crystal	space group	functional	shortest distance from Hf to another atom [Å]
monoclinic HfO2	P21/c	DFT-LDA	2.024